compound  system  method  mean distance from H to 2 Ga neighbours (for the defect's H) [Å]
wurtzite GaN  H_i-v_N associate, Cs-symmetric defect, net charge 0  HSE06 at r2SCAN's lattice  1.678